Formula & Space group & Method & ε″ (interband, 3 eV) & ε″ (interband, 5 eV) \\
\hline
tetragonal SrIr$_2$Ge$_2$ (strontium iridium germanide) & I4/mmm & r2SCAN meta-GGA & 12 & 7.4 \\